formula; space group; case; method; remark; result
the aqueous equilibrium [Cu(H2O)4]⁺ + S2O3²⁻ ⇌ [Cu(S2O3)(H2O)3]⁻ + H2O; -; ligand, in any protonation state: thiosulfate; ωB97M-V/SMD//B3LYP-D4 with no outer waters; "this method missed its lab check; the method's mean absolute error on like measurements is 8.1 log units"; "log10 of the binding constant at 25 °C 14.1; standard Gibbs energy of reaction at 25 °C -80.7 kJ/mol"
Au at the coincidence interface of Cu(111) with bcc Ta(110); -; substituting on the most compressed Cu site, one solute atom per 0.78 nm², matched at 14:10 surface cells, rotated by 10.2°, Ta strained by 3.1% and -2.7%; r2SCAN; "not checked against measurements; an idealized interface, with no sites tried inside the Ta"; segregation energy from a substitutional site in bulk Cu (negative if bound) 0.10 eV
gas-phase insertion pathway from MoCl5 + SiF2 to Mo(SiClF2)Cl4; -; -; CCSD(T)//ωB97X-D3(BJ); the same calculation in ωB97M-V missed its lab check on transition metals' reaction enthalpies; reaction enthalpy at 298 K -181.8 kJ/mol
Nb; Im-3m; substrate-free layer, 1.17 nm thick, parallel to the (110) plane, 5-layer slab; PBEsol + non-self-consistent spin-orbit coupling on rescaled r²SCAN geometries; -; density of states at the Fermi level 1.31 states/(eV atom)
gas-phase dissociation InMe2(NH2) → InMe(NH2) + CH3; -; -; ωB97M-V//ωB97X-D3(BJ); not checked against measurements; bond dissociation energy at 0 K 2.78 eV
a-InGaZnO (In:Ga:Zn = 1:1:4); -; "Zn atom (bonded to 4 O; 3.98 Å from the defect) at an O vacancy holding two H (charge 0; as two H on metals; the missing O was bonded to 2 Ga and 1 Zn; nearest metals Zn at 1.9 Å, Ga at 1.9 Å, Ga at 2.1 Å, Ga at 3.0 Å and Ga at 3.1 Å)"; HSE06 on r²SCAN geometries; "such values missed their lab check; a learned potential made the glass; includes a lasting rearrangement of the glass; the sign means little, as η is near 1"; quadrupole coupling C_Q of ⁶⁷Zn -11.7 MHz
hydroxylated monoclinic HfO2(-111) surface (2.3 terminal OH/nm², 2.3 bridging OH/nm²); -; "Ru atom (in C7H9Ru; bonded to 5 C, and to 3 O and Hf of the surface) of the adsorbed product of the step O-H* + Ru(EtCp)(dmpd) → O-Ru(EtCp)* + Hdmpd (dmpd = 2,4-dimethylpentadienyl), adsorbate coverage of 0.76 per nm²"; PBEsol ΔSCF on r²SCAN+rVV10 geometries; "not checked against measurements; the product may have lower forms; less sure for a transition metal in a compound"; core-level Ru 3d5/2 binding-energy shift (relative to Ru bonded to 10 C in gaseous Ru(EtCp)(dmpd)) 0.12 eV
MoO(OH)Br2* → MoOBr2* + OH* on Mo(321); -; -; harmonic transition-state theory on RPBE//rev-vdW-DF2; "a pose with a barely broken bond is lower; further bonds break past the saddle"; log10 of the backward rate constant in s⁻¹ (300 °C, per site at unit coverages) 5.4
aqueous cleavage of the Ga-O bond of Ga(OH)2(H2O)-OIn(OH)2(H2O) (a cluster model of an oxide of In, Ga, Zn or Sn, such as IGZO or ITO) by H2O2 (keeping its O-O bond); -; 3 additional explicit waters, etchant concentration 1 mol/L, via initial coordination of the entering group to the metal; ωB97M-V/SMD//B3LYP-D4; "this method missed its lab check; includes the metal's uptake of water; the metal may hold too few waters; forms with a further bridge, which can be much lower, were left out"; "Gibbs energy of the reactant complex relative to the separated reactants (25 °C) -33.0 kJ/mol; Gibbs energy of the first transition state relative to the separated reactants (Ga-O forms and H transfer, 25 °C) -7.7 kJ/mol; Gibbs energy of the intermediate relative to the separated reactants (with the bond whole and a new group other than water on the metal, 25 °C) -26.4 kJ/mol; Gibbs energy of the second transition state relative to the separated reactants (Ga-O breaks, 25 °C) 5.4 kJ/mol; Gibbs energy of the product complex relative to the separated reactants (25 °C) -16.9 kJ/mol"
(011) twin boundary of monoclinic ZrO2; -; -; r2SCAN; "not checked against measurements; may depend on the cell's size"; "grain boundary energy 0.606 J/m²; excess volume per area -0.15 Å"
α-quartz SiO2; P3221; Cu incorporated on the Si sublattice, charge -2, spin 1/2, about C2 symmetry, nucleus: O with 2 Si at 1.59 to 1.64 Å, 4.37 Å from the atom with the most spin, mean of 2 alike; PBEsol on HSE06 geometries; -; "isotropic ¹⁷O hyperfine coupling a -4.13 MHz; axial ¹⁷O hyperfine coupling b (A∥ = a + 2b) -0.58 MHz; quadrupole coupling eQVzz/h of ¹⁷O -5.05 MHz; net spin on the atom (in its Voronoi cell) 0.004 electrons"
a-Si3N4 surface bearing 4.3 NH2 groups and 4.3 NH groups per nm²; -; "reaction N-H* + Ru(dmpd)2 → N-Ru(dmpd)* + Hdmpd (Ru(dmpd)2 = bis(2,4-dimethylpentadienyl)ruthenium) at a full inhibitor layer of acetic acid (bound by AcOH + NH2* → C2H3O2* + NH3; 4.3 per nm²), less one molecule per cell,, slab cell with a surface area of 1.16 nm²"; rev-vdW-DF2//r²SCAN+rVV10; "not checked against measurements; a spectator ligand has slipped on or left its metal; its edge-sharing tetrahedra may be unusually reactive; one patch of a glass that a learned potential made; the slab has a lower form"; "transition-state energy (relative to the separated reactants) 2.33 eV; activation barrier (from the adsorbed state) 3.05 eV; shift of the transition-state energy by the inhibitor (inhibited less uninhibited surface, each at its best site) 1.96 eV; reaction energy (from the separated reactants to the adsorbed products) 1.44 eV"
a-InGaZnO4 (low density, 5.53 g/cc); -; "O atom (bonded to 2 In and 2 Zn; 3.48 Å from the defect) at interstitial H (charge -1; as H on metal; nearest metals In at 1.8 Å, In at 2.0 Å, In at 3.3 Å, Zn at 3.4 Å and Ga at 3.4 Å)"; r2SCAN; "such values missed their lab check; a learned potential made the glass; usually not the lowest form at this charge"; "quadrupole coupling C_Q of ¹⁷O 3.50 MHz; field-gradient asymmetry η 0.43"
the aqueous cleavage of the Si-N bond of Si(NHSiH3)2F-NHSiH3 (a cluster model of silicon nitride) by water (helped by ethylenediamine); -; 3 further explicit waters, etchant at 1 mol/L, associative path; ωB97M-V/SMD//B3LYP-D4; "this method missed its lab check; in ωB97M-V/SMD it lies below a neighboring minimum, so is no barrier from that side"; Gibbs energy of the second transition state relative to the separated reactants (H transfer, 25 °C) 25.9 kJ/mol
the gas-phase dissociative electron attachment e⁻ + BMe(OMe)2 → BMe(OMe)⁻ + OCH3; -; -; r²SCAN-D4//ωB97X-D3(BJ); not checked against measurements; thermochemical threshold energy at 0 K 5.41 eV
the gas-phase dissociation Pt(CO)2(NCMe)⁺ → Pt(CO)(NCMe)⁺ + CO; -; NCMe: acetonitrile; ωB97M-V//ωB97X-D3(BJ); "not checked against measurements; far from the other functionals"; dissociation energy at 0 K 1.02 eV